Simulation summary

HSE06 on r²SCAN geometries run on aluminium arsenide (F-43m), (111) CTB, rotational twin, in-plane biaxial tension, ε = +2% (remark: not checked against measurements) finished: fault energy per unit area = 14.8 mJ/m²
PBEsol on r²SCAN geometries run on BN (F-43m), antiphase boundary on (110), after sliding sideways from the ideal structure, with 2×10²⁰ free holes per cm³ (remark: not checked against measurements) finished: fault energy per unit area = 5714 mJ/m²
DFT-r2SCAN run on AlN (P63mc), I2 stacking fault on (0001), under 2% compressive biaxial strain in the plane (remark: not checked against measurements) finished: fault energy per unit area = 158 mJ/m²
LDA on r²SCAN geometries run on carborundum (P63mc), single Shockley stacking fault (1SSF) (1,3) on the (0001) plane, polytype 4H (Ramsdell), Zhdanov stacking sequence running towards the Si face finished: fault energy per unit area = 18.1 mJ/m²
LDA on r²SCAN geometries run on indium(III) antimonide (F-43m), (111) CTB, rotation twin, in-plane biaxial strain of −2% (remark: not checked against measurements) finished: fault energy per unit area = 14.3 mJ/m²
PBEsol on r²SCAN geometries run on gallium(III) antimonide (F-43m), ISF lying in the (111) plane, free-hole density of 10×10²⁰ /cm³ (remark: not checked against measurements) finished: fault energy per unit area = 42.7 mJ/m²
DFT-r2SCAN run on InN (P63mc), I1 stacking fault on (0001), with 2×10²⁰ free electrons per cm³ (remark: not checked against measurements) finished: fault energy per unit area = 40.2 mJ/m²
LDA on r²SCAN geometries run on Cu3Au (Pm-3m), (111) CTB, εzz = +3% (z ∥ plane normal), enthalpy at the corresponding fixed σzz (remark: not checked against measurements) finished: fault energy per unit area = 30.4 mJ/m²
LDA on r²SCAN geometries run on aluminium antimonide (F-43m), (110) APB, ε∥ = +2% (biaxial, in-plane, tension positive) (remark: not checked against measurements) finished: fault energy per unit area = 383 mJ/m²
HSE06 on r²SCAN geometries run on indium(III) arsenide (P63mc), I2 stacking fault on (0001) finished: fault energy per unit area = -27.2 mJ/m²
PBEsol on r²SCAN geometries run on GaN (P63mc), I2 stacking fault on (0001), under 3% compressive strain along the plane's normal, counting the work against that constant stress (remark: not checked against measurements) finished: fault energy per unit area = 56.4 mJ/m²
LDA on r²SCAN geometries run on InP (P63mc), I2 stacking fault on (0001) finished: fault energy per unit area = -25.6 mJ/m²
HSE06 on r²SCAN geometries run on germanium (Fd-3m), (111) CTB, at an electron carrier density ne of 10×10^20 cm^-3 (remark: not checked against measurements; the cell has little or no gap) finished: fault energy per unit area = 18.4 mJ/m²
HSE06 on r²SCAN geometries run on GaP (F-43m), coherent twin boundary on (111), a rotation twin, under 2% tensile biaxial strain in the plane (remark: not checked against measurements) finished: fault energy per unit area = 24.9 mJ/m²
PBEsol on r²SCAN geometries run on (111) intrinsic stacking fault in a random fcc Ag0.917Sn0.083 alloy, solute atoms not allowed to segregate (remark: the same calculation in r2SCAN missed its lab check) finished: stacking fault energy = -3.6 mJ/m²
LDA on r²SCAN geometries run on metallic lead (Fm-3m), ISF lying in the (111) plane finished: fault energy per unit area = 49.2 mJ/m²